tetragonal Fe$_2$Ni$_9$Sb (space group P4/mmm, No. 123) by r2SCAN + SOC → magnetic anisotropy energy density -0.78 MJ/m³, E$_{MAE}$ -0.067 meV per magnetic atom
monoclinic Ba$_4$IrAuBr$_2$ (space group P2/m, No. 10), Mössbauer signal from 197Au nuclei by r2SCAN+rVV10 → Au Mössbauer ΔE$_Q$ 1.60 mm/s, electric field gradient (EFG) V$_{zz}$ at gold nuclei 13.0 ×10²¹ V/m², asymmetry parameter η of the Au EFG tensor 0.99
Lu/InGaP$_2$(001) by r²SCAN → interfacial energy -3.40 J m⁻²
orthorhombic LiAm$_2$O$_3$ (space group Immm, No. 71) by r²SCAN → CIE 1976 a,b chroma 11
tetragonal Pd$_{15}$PtZn$_4$ (space group P4/mmm, No. 123) by r²SCAN → electric field gradient (EFG) V$_{zz}$ at platinum nuclei -6.66 ×10²¹ V/m², asymmetry parameter η of the Pt EFG tensor 0.00
rhombohedral Ba$_6$NiRh (space group R$\bar{3}$, No. 148) by r²SCAN → asymmetry parameter η of the Rh EFG tensor 0.00
Bi$_4$Si$_3$O$_{12}$(110) (I$\bar{4}$3d)/IrF$_3$(10$\bar{1}$4) (R$\bar{3}$c) interface by r2SCAN+rVV10 with HSE06 band edges (remark: this method missed its lab check) → CBM of Bi$_4$Si$_3$O$_{12}$ relative to IrF$_3$ 0.27 eV
rhombohedral GaTe (space group R$\bar{3}$m, No. 166) by HSE06 + SOC → a-axis electrical conductivity per relaxation time σ/τ of the undoped material at 300 K 1.6e-06 ×10¹⁸ per Ω m s, intrinsic electrical conductivity in the c direction divided by the relaxation time at 300 K 3.4e-06 ×10¹⁸ per Ω m s